First-principles data

With r²SCAN+rVV10, we obtain for (ClO₂)IrF₆ in Pmmn, no. 59 a heat of formation of -1.14 eV/atom.
Calculations on Ti₂NiSb₆ in I4/m, no. 87 with r2SCAN meta-GGA yield a heat of formation of -0.18 eV/atom.
Calculations on KMg₂AlSe₄ in I4̄2m, no. 121 with r²SCAN+rVV10 yield a heat of formation of -1.32 eV/atom.
Calculations on Li3PS4 in P-43m with r2SCAN meta-GGA yield a heat of formation of -1.02 eV/atom.
With r²SCAN+U+rVV10, we obtain for Cs₃Zn₂W₂Cl₁₃ in Cm, no. 8 a heat of formation of -1.56 eV/atom.
Calculations on SrEu(CO₃)₂ in P3m1, no. 156 with r²SCAN+rVV10 yield a heat of formation of -2.44 eV/atom.
Calculations on K₂Ag₃Au₃Se₄ in P3̄m1, no. 164 with HSE06 hybrid DFT yield a heat of formation of -0.50 eV/atom.
Calculations on La₂OSeF₂ in R3̄m, no. 166 with HSE06 hybrid DFT yield a heat of formation of -3.62 eV/atom.
With r2SCAN meta-GGA, we obtain for Fe₅O₈ in R3̄m, no. 166 a heat of formation of -1.55 eV/atom.
With r2SCAN meta-GGA, we obtain for TiRePdAl in F4̄3m, no. 216 a heat of formation of -0.56 eV/atom.
Calculations on Ag3AsO4 in R3c with HSE06 hybrid DFT yield a heat of formation of -0.68 eV/atom. Experimentally, Ag3AsO4 (P-43n) has a formation enthalpy of -634.29 kJ/mol (298.15 K).
Calculations on Li₂SrAs₂ in I4/mmm, no. 139 with HSEsol yield a heat of formation of -0.97 eV/atom.
With r²SCAN+rVV10, we obtain for Na₅In₂Te₆ in Cmc2₁, no. 36 a heat of formation of -0.86 eV/atom.
Calculations on ordered Mg₀.₈Zn₀.₂S in R3̄m, no. 166 with r²SCAN+rVV10 yield a heat of formation of -1.49 eV/atom.
Calculations on ordered K₁.₅Na₀.₅P₃ in F222, no. 22 with r²SCAN+rVV10 yield a heat of formation of -0.51 eV/atom.
Calculations on Li₃TaS₄ in P4̄3m, no. 215 with DFT (PBE) yield a heat of formation of -1.20 eV/atom.
With r2SCAN meta-GGA, we obtain for Ca3Lu2Ge3 in P63/mcm a heat of formation of -0.75 eV/atom.
With r2SCAN meta-GGA, we obtain for Co₃Ni in Fm3̄m, no. 225 a heat of formation of 0.04 eV/atom.
Calculations on Fe4Al3CrO12 in R3 with r²SCAN+U yield a heat of formation of -2.40 eV/atom.
With r2SCAN meta-GGA, we obtain for Li2PdF5 in C2/c a heat of formation of -2.34 eV/atom.
With r2SCAN meta-GGA, we obtain for CsCl-type CsH in Pm-3m a heat of formation of -0.25 eV/atom. In the lab, CsH (Fm-3m) shows a formation enthalpy of -56 kJ/mol, or -0.29 eV/atom.
Calculations on Tl₃TiOBr₅ in P1, no. 1 with r²SCAN+rVV10 yield a heat of formation of -1.37 eV/atom.
With r2SCAN meta-GGA, we obtain for CaPo in F-43m a heat of formation of -1.37 eV/atom.
Calculations on LiNi₃O₄ in Cmmm, no. 65 with r²SCAN+U yield a heat of formation of -1.36 eV/atom.
With r2SCAN meta-GGA, we obtain for ThS in Fm3̄m, no. 225 a heat of formation of -2.04 eV/atom. Experiment gives it a formation enthalpy of -418.7 kJ/mol (face-centred cubic).
Calculations on Hf₃GeB₅ in P6̄m2, no. 187 with DFT (PBE) yield a heat of formation of -0.87 eV/atom.
Calculations on VCl2·2H2O in C2/m with HSE06+D3 yield a heat of formation of -1.36 eV/atom.
With r2SCAN meta-GGA, we obtain for Li₂CdSn in Fm3̄m, no. 225 a heat of formation of -0.32 eV/atom.
With r2SCAN meta-GGA, we obtain for W₉O₂₅Cl₄ in P1̄, no. 2 a heat of formation of -2.14 eV/atom.
Calculations on Ca₃La₃Mg₂As₆ in R3, no. 146 with r2SCAN meta-GGA yield a heat of formation of -1.34 eV/atom.
Calculations on BaIr₄B₄ in I4/m, no. 87 (spin polarisation off) with r2SCAN meta-GGA yield a heat of formation of -0.41 eV/atom.
Calculations on NaHg₃O₃Cl in R3̄, no. 148 with r²SCAN+rVV10 yield a heat of formation of -0.77 eV/atom.